Simulation summary

## α-cristobalite SiO2(101) with a single-silanol density of 4.9 nm⁻², band of the O-H stretch of OH bonded to Sn (one mode per cell) at the reacting site after the step Sn-O-H* + HfCl4 → Sn-O-HfCl3* + HCl (earlier: SnCl4 binds at O-H and loses Cl as HCl, then H2O replaces the grafted group's Cl with OH, releasing HCl (three times)), A_cell = 1.6 nm²
GGA-PBEsol results
remark: the product may have lower forms
average length of the bonds undergoing the stretching vibration: 0.974 Å

## β-Si3N4(0001) with 6.0 NH2 and 6.0 NH per nm², band of the Si-N stretch of NH2 bonded to Si (3 modes per cell) at the reacting site before the step N-H* + Si(nPr)(OMe)3 → N-Si(nPr)(OMe)2* + MeOH, 1.5 nm² cell
rev-vdW-DF2 results
average length of the bonds undergoing the stretching vibration: 1.741 Å

## (2×1) Si(001) with H termination everywhere else, band of the Ge-Si stretch of SiH3 bonded to Ge (one mode per cell) at the reacting site after the step Si2H6(g) → SiH3* + SiH3* (at neighbouring atoms of two dimers in one row (bare Si and bare Ge)), A_cell = 2.4 nm²
rev-vdW-DF2 results
remark: the product may have lower forms
average length of the bonds undergoing the stretching vibration: 2.389 Å

## bare (0001)-oriented Ru, band of the Ru-C stretch of CH bonded to two C and Ru (mixed with the skeletal bend at CH bonded to two C and Ru; the lower in wavenumber of 2 such; 2 modes per cell) at the reacting site after the step RuCp2 → Ru(C5H5)* + C5H5*, A_cell = 1.0 nm²
rev-vdW-DF2 results
remark: the product may have lower forms
average length of the bonds undergoing the stretching vibration: 2.279 Å